{"compound": "scandium sesquitelluride", "space_group": "P21/m", "system": "n-type carriers", "method": "HSE06+SOC", "peak thermoelectric power factor per relaxation time at 300 K [×10¹⁰ W/(m K² s)]": 19, "peak thermoelectric power factor per relaxation time at 600 K [×10¹⁰ W/(m K² s)]": 41, "peak thermoelectric power factor per relaxation time at 900 K [×10¹⁰ W/(m K² s)]": 56}
{"compound": "RhSb2", "space_group": "P21/c", "system": "electrons", "method": "HSE06+SOC", "highest power factor normalised by the relaxation time at 300 K with a Seebeck coefficient of magnitude no less than 100 microvolts per K [×10¹⁰ W/(m K² s)]": 20}